First-principles data

We ran PET-OMAD-S (machine-learned potential) on CdPbSn2S3Se (space group Pm, No. 6) and found that its enthalpy of formation is -0.47 eV per atom.
We ran r2SCAN meta-GGA on AgTeO (space group P1, No. 1) ((001) biaxial strain, ε = -2%) (remark: without LO-TO splitting) and found that its highest optical phonon frequency at Γ is 666 cm^-1.